Simulation summary

At the r2SCAN level, a neutral magnesium-site vacancy in tetragonal CaMg4Sn3 [P4/mmm, no. 123] (32-atom simulation cell) shows a mean density of states in a window of roughly ±0.4 eV centred on EF of 0.204 states/eV per atom.